Computed values

Formula & Space group & System & Functional & Remark & Result \\
\hline
amorphous SiO$_2$ surface at a coverage of 4.1 OH per nm² & - & C atom (in a molecule with no bond to the surface; bonded to H, 2 C and Hf; one of 10 alike) of intact adsorbed HfCp2Cl2, adsorption density 0.69 nm⁻² & r²SCAN ΔSCF on r²SCAN+rVV10 geometries & not checked against measurements; one small patch, and a learned potential made the glass; the surface is metastable, as it has a lower form & core-level C 1s binding-energy shift (relative to C bonded to H, 2 C and Hf in gaseous HfCp2Cl2) -0.57 eV; initial-state part of the C 1s shift (relative to C bonded to H, 2 C and Hf in gaseous HfCp2Cl2) 0.03 eV; final-state (screening) part of the C 1s shift (relative to C bonded to H, 2 C and Hf in gaseous HfCp2Cl2) -0.60 eV \\
pristine W(110) & - & C atom (in C2H6Si; bonded to 3 H and Si) of the adsorbed product of the step SiMe3* → SiMe2* + Me* (earlier: SiMe3(NMe2) dissociates at its bond to NMe2), adsorption density 0.88 nm⁻² & PBEsol ΔSCF on r²SCAN+rVV10 geometries & not checked against measurements; the product may have lower forms & core-level C 1s binding-energy shift (relative to C bonded to 3 H and Si in gaseous SiMe3(NMe2), after adding the adsorbate-free surface's work function) -0.88 eV \\
clean (110) surface of NiAl & - & C atom (bonded to O and Cr; one of 4 alike) of intact adsorbed Cr(CO)6, adsorption density 1.08 nm⁻² & r²SCAN ΔSCF on r²SCAN+rVV10 geometries & not checked against measurements; at best metastable, as a reacted form is lower & core-level C 1s binding-energy shift (relative to C bonded to O and Cr in gaseous Cr(CO)6, after adding the adsorbate-free surface's work function) -2.44 eV; initial-state part of the C 1s shift (relative to C bonded to O and Cr in gaseous Cr(CO)6, after adding the adsorbate-free surface's work function) 0.23 eV; final-state (screening) part of the C 1s shift (relative to C bonded to O and Cr in gaseous Cr(CO)6, after adding the adsorbate-free surface's work function) -2.67 eV \\
4H-SiC & P63mc & interstitial H next to interstitial N, 4H polytype, charge 0, on the C site with 4 Si at 1.88 to 1.90 Å, atom: C with 1 H at 1.09 Å, 1 N at 1.41 Å and 2 Si at 1.81 Å, 1.1 Å from the defect & PBEsol ΔSCF on r²SCAN geometries & such values missed their lab check; it made C-H's shift too negative & core-level C 1s binding-energy shift (relative to the same site in the perfect crystal) 0.66 eV; core-level C 1s binding-energy shift (relative to the mean over C's sites in the perfect crystal) 0.64 eV \\
hydroxylated (0001) surface of α-Al$_2$O$_3$ with a bridging OH density of 15.3 nm⁻² & - & C atom (in C2H6AlO3; bonded to 3 H and O) of the adsorbed product of the step O-AlMe2* + O3 → O-AlMe(OOOMe)* (earlier: AlMe3 monomer binds at O-H and loses Me as CH4), adsorption density 0.73 nm⁻² & r²SCAN ΔSCF on r²SCAN+rVV10 geometries & not checked against measurements; the product may have lower forms & core-level C 1s binding-energy shift (relative to C bonded to 3 H and Al in gaseous AlMe3) 1.28 eV; initial-state part of the C 1s shift (relative to C bonded to 3 H and Al in gaseous AlMe3) 1.70 eV; final-state (screening) part of the C 1s shift (relative to C bonded to 3 H and Al in gaseous AlMe3) -0.42 eV \\
clean NiSi(010) slab (Miller indices referred to the Pnma cell with b shortest) & - & C atom (bonded to 2 H, N and C) of intact adsorbed HNEtMe, adsorption density 0.89 nm⁻² & RPBE ΔSCF on r²SCAN+rVV10 geometries & not checked against measurements; the thin slab distorts; the surface is metastable, as it has a lower form & core-level C 1s binding-energy shift (relative to C bonded to 2 H, N and C in gaseous HNEtMe, after adding the adsorbate-free surface's work function) -0.39 eV \\
(111)-oriented CoSi$_2$ with a bare surface ending in the atomic planes Si, Co, Si & - & C atom (in C2H6ClSi; bonded to 3 H and Si; one of 2 alike) of reacted SiMe2Cl2 (split into C2H6ClSi (on Co) and Cl (on Co and Si)), adsorption density 0.91 nm⁻² & PBEsol ΔSCF on r²SCAN+rVV10 geometries & not checked against measurements; other products may be lower & core-level C 1s binding-energy shift (relative to C bonded to 3 H and Si in gaseous SiMe2Cl2, after adding the adsorbate-free surface's work function) -2.18 eV \\
pristine p(2×2)-reconstructed Si(100) with buckled dimers & - & C atom (bonded to 3 H and N; one of 3 alike) of intact adsorbed NMe3, adsorption density 0.85 nm⁻² & HSE06 ΔSCF on r²SCAN+rVV10 geometries & not checked against measurements & core-level C 1s binding-energy shift (relative to C bonded to 3 H and N in gaseous NMe3) -0.04 eV \\